Q: What does r2SCAN+rVV10 give for Pb2AtBr3 [P3m1]?
A: The Pb 6s orbital occupancy per atom is 2.0, the centre of gravity of the occupied Pb 6s states with respect to the top of the valence band is -6.91 eV, the Pb 6p orbital occupancy per atom is 1.4, the At 6p orbital occupancy per atom is 5.2, the centre of gravity of the occupied At 6p states with respect to the top of the valence band is -1.02 eV and the Br 4p orbital occupancy per atom is 5.4.